First-principles data

PBE+D3(BJ) gives the neutral point defect V_{Bi} in Bi-Pd compound Bi2Pd (I4/mmm) (27-atom host supercell) an electronic density of states near the Fermi level (within about 0.4 eV) of 0.367 states/eV per atom.
PBE+D3 predicts that Ga4C (gallium carbide) (R-3m) has an electronic density of states near the Fermi level (within about 0.4 eV) of 0.298 states/eV per atom.
DFT-PBE predicts that the neutral point defect V_{C} in Nb2CN (P-3m1) (biaxial ε∥ = +2% on (0001), 36 atoms/cell) has an electronic density of states near the Fermi level (within about 0.4 eV) of 0.439 states/eV per atom.
vdW-DF predicts that the point defect Nb_{Ta} in TaSnSe4 (tantalum tin selenide) (P-3m1) (x_Nb = 25%) (remark: doubtful) has an electronic density of states near the Fermi level (within about 0.4 eV) of 0.556 states/eV per atom.
DFT (r2SCAN) predicts that pseudobrookite-type Ti3O5 has an electronic density of states near the Fermi level (within about 0.4 eV) of 0.411 states/eV per atom, a spin polarization near EF of 73.12 % and a maximum local spin moment of 0.485 μB.
revTPSS gives Hf3WO8 (hafnium tungsten oxide) (P1) (remark: doubtful) an electronic density of states near the Fermi level (within about 0.4 eV) of 0.406 states/eV per atom.
optB88-vdW gives a sheet of Ca2CuO2Br2 (remark: doubtful) an electronic density of states near the Fermi level (within about 0.4 eV) of 0.112 states/eV per atom.
DFT-PBEsol gives the point defect Cl_{Se} in In2Fe2CSe (P4mm) (substitution level 1/4) an electronic density of states near the Fermi level (within about 0.4 eV) of 0.606 states/eV per atom.
DFT-PBEsol predicts that the point defect Sn_{Mo} in TaMoN2 (tantalum molybdenum nitride) (P-3m1) (substitution level 1/9) has an electronic density of states near the Fermi level (within about 0.4 eV) of 0.328 states/eV per atom.
GFN1-xTB (tight binding) predicts that ordered Si0.5Ge0.375Sn0.125 (P3m1) has an electronic density of states near the Fermi level (within about 0.4 eV) of 0.125 states/eV per atom.
GFN1-xTB (tight binding) gives Ge an electronic density of states near the Fermi level (within about 0.4 eV) of 0.061 states/eV per atom, a Voigt–Reuss–Hill shear modulus of 33.55 GPa, a Young's modulus (Voigt–Reuss–Hill average) of 86.70 GPa, a second-order elastic constant C11 of 104.7 GPa, a second-order elastic constant C12 of 51.81 GPa and a second-order elastic constant C44 of 39.35 GPa. Experiment gives it a shear modulus of 54.5 GPa (isotropic aggregate from single-crystal elastic data), a Young's modulus of 133 GPa (polycrystal, 298 K), a C11 of 128.53 GPa (single crystal, 293 K, high purity), a C12 of 48.8 GPa (single crystal, 298 K) and a C44 of 67.1 GPa (single crystal, 298 K).
DFT-PBE predicts that manganosite (MnO) (remark: not the ground state) has an electronic density of states near the Fermi level (within about 0.4 eV) of 0.400 states/eV per atom, a spin polarization near EF of 29.33 % and a maximum local spin moment of 4.321 μB. Experimentally, it has an ordered moment of 4.79 μB (for Mn).
DFT-PBEsol predicts that the neutral point defect Nb_{Ti} (site 2 of 2) in Ti4NbN5 (titanium niobium nitride) (R-3m) (40-atom host supercell) has an electronic density of states near the Fermi level (within about 0.4 eV) of 0.407 states/eV per atom.
DFT-PBE gives the point defect In_{Sn} (next to 2 Pb and 2 Sn) in Sn2PbSi (tin lead silicide) (Pmm2) (x_In = 6.25%) an electronic density of states near the Fermi level (within about 0.4 eV) of 0.203 states/eV per atom.
PBE+D3(BJ) gives the point defect Br_{Te} in HfSiTe (P4/nmm) (substitution level 1/8) an electronic density of states near the Fermi level (within about 0.4 eV) of 0.232 states/eV per atom.
DFT-PBEsol predicts that SrCa3Mg8 (P3m1) has an electronic density of states near the Fermi level (within about 0.4 eV) of 0.696 states/eV per atom and a mixing energy relative to CaMg2 and SrMg2 in the P63/mmc structure of 2.550 meV/atom.
r2SCAN+rVV10 predicts that the neutral point defect Pb_{Pd} in Pb2Pd3As (lead palladium arsenide) (R-3m) (24-atom host supercell) has an electronic density of states near the Fermi level (within about 0.4 eV) of 0.358 states/eV per atom.
DFT-PBE predicts that the point defect Fe_{Ni} (site 1 of 2) in PtNi3Si8 (platinum nickel silicide) (P4/mmm) (substitution level 1/6) has an electronic density of states near the Fermi level (within about 0.4 eV) of 0.250 states/eV per atom.
DFT-PBE predicts that a neutral Ge-on-Sb antisite (site 2 of 2) in SnGeSb4Te8 (P-1) (28-atom cell) has an electronic density of states near the Fermi level (within about 0.4 eV) of 0.421 states/eV per atom.
DFT-PBEsol predicts that the point defect Zr_{Nb} (site 1 of 3) in HfTa2Nb3N6 (hafnium tantalum niobium nitride) (Pm) (substitution level 1/6) has an electronic density of states near the Fermi level (within about 0.4 eV) of 0.290 states/eV per atom.
DFT-PBEsol predicts that W3MoB8 (P3m1) has an electronic density of states near the Fermi level (within about 0.4 eV) of 0.278 states/eV per atom.
DFT-PBEsol gives the point defect O_{B} in hexagonal VB2 (substitution level 1/16) an electronic density of states near the Fermi level (within about 0.4 eV) of 0.405 states/eV per atom.
DFT-PBE gives the Sr-Al compound SrAl4 (I4/mmm) an electronic density of states near the Fermi level (within about 0.4 eV) of 0.290 states/eV per atom.
DFT-PBE gives the point defect Ga_{Si} in SnGeSi (P-3m1) (substitution level 1/8) an electronic density of states near the Fermi level (within about 0.4 eV) of 0.129 states/eV per atom.